Simulation summary

Crystal	Case	Theory	Transition-state energy relative to the adsorbed reactant [eV]
reaction Ru(acac)* → Ru* + acac* on Ru(10-15)	acac: acetylacetonate	RPBE//rev-vdW-DF2	0.48
dissociation of adsorbed BH into adsorbed B and H on Mo(111)	-	RPBE//rev-vdW-DF2	0.50